Simulation summary

Pt at an W site in a-WN, mean across local environments, one per site
functional: RPBE on r2SCAN geometries
remark: not checked against measurements; a learned potential made the glass; some hops end in hardly any well; some hops don't start from their lowest state; sites were chosen for an easy hop of the host's atom
vacancy exchange barrier with a neighboring W vacancy: 1.05 eV

Sn at an W site in a-W<sub>2</sub>C, mean across local environments, one per site
functional: PBEsol on r2SCAN geometries
remark: not checked against measurements; a learned potential made the glass; only 1 site gave a value; sites were chosen for an easy hop of the host's atom
vacancy exchange barrier with a neighboring W vacancy: 0.61 eV
activation energy offset from tungsten self-diffusion by vacancy hopping (migration energy difference minus vacancy binding energy): 0.17 eV

Au on W's site in amorphous W2N, mean over sites
functional: r2SCAN
remark: not checked against measurements; a learned potential made the glass; some hops end in hardly any well; only 2 sites gave a value; sites were chosen for an easy hop of the host's atom
vacancy exchange barrier with a neighboring W vacancy: 0.39 eV
activation energy offset from tungsten self-diffusion by vacancy hopping (migration energy difference minus vacancy binding energy): -1.28 eV

Cu at an W site in a-Ru<sub>46</sub>W<sub>28</sub>N<sub>26</sub>, mean across local environments, one per site
functional: r2SCAN
remark: not checked against measurements; a learned potential made the glass; some hops end in hardly any well; only 2 sites gave a value; sites were chosen for an easy hop of the host's atom
vacancy exchange barrier with a neighboring W vacancy: 0.50 eV
activation energy offset from tungsten self-diffusion by vacancy hopping (migration energy difference minus vacancy binding energy): -0.57 eV

Rh at an W site in a-W<sub>36</sub>Si<sub>14</sub>N<sub>50</sub>, mean across local environments, one per site
functional: r2SCAN
remark: not checked against measurements; a learned potential made the glass; other atoms move most in some hops; the glass settled further at some sites; sites were chosen for an easy hop of the host's atom
vacancy exchange barrier with a neighboring W vacancy: 1.01 eV

Pt at an W site in a-W<sub>2</sub>N, mean across local environments, one per site
functional: PBEsol on r2SCAN geometries
remark: not checked against measurements; a learned potential made the glass; some hops end in hardly any well; sites were chosen for an easy hop of the host's atom
vacancy exchange barrier with a neighboring W vacancy: 1.09 eV

Ru at an W site in a-Ru<sub>46</sub>W<sub>28</sub>N<sub>26</sub>, mean across local environments, one per site
functional: PBEsol on r2SCAN geometries
remark: not checked against measurements; a learned potential made the glass; some hops end in hardly any well; only 2 sites gave a value; sites were chosen for an easy hop of the host's atom
vacancy exchange barrier with a neighboring W vacancy: 1.27 eV
activation energy offset from tungsten self-diffusion by vacancy hopping (migration energy difference minus vacancy binding energy): -0.12 eV

Sn at an W site in a-WN, mean across local environments, one per site
functional: RPBE on r2SCAN geometries
remark: not checked against measurements; a learned potential made the glass; sites were chosen for an easy hop of the host's atom
vacancy exchange barrier with a neighboring W vacancy: 0.27 eV

Ag at an W site in a-WN, mean across local environments, one per site
functional: r2SCAN
remark: not checked against measurements; a learned potential made the glass; only 2 sites gave a value; sites were chosen for an easy hop of the host's atom
vacancy exchange barrier with a neighboring W vacancy: 0.09 eV